DFT results

RPBE//r²SCAN+rVV10 gives the reaction SiCl2(g) + Cl* → SiCl3* (insertion in a surface bond) at a surface Si atom on chlorine-passivated silicon (001) 2×1 surface at +1.5% strain parallel to the surface (A = 2.44 nm² per surface cell) (remark: not checked against measurements) an adsorption energy before reaction (negative if bound) of 0.16 eV and a reaction energy (from the separated reactants to the product) of -0.39 eV.

r²SCAN+rVV10 predicts that the reaction AlMe3 → C3H8Al* + H* (by C-H scission; AlMe3 = trimethylaluminium) at a full inhibitor layer of acetic acid (bound by AcOH → C2H3O2* + ½ H2; 7.6 per nm²), less one molecule per cell, on clean (0001) surface of ruthenium (A = 1.57 nm² per cell) (remark: not checked against measurements; an unconfirmed saddle; the inhibitors move aside, over an unknown barrier) has a transition-state energy (relative to the separated reactants) of -0.45 eV, an activation barrier (from the adsorbed state) of 0.24 eV and a shift of the transition-state energy by the inhibitor (inhibited less uninhibited surface, each at its best site) of 1.26 eV.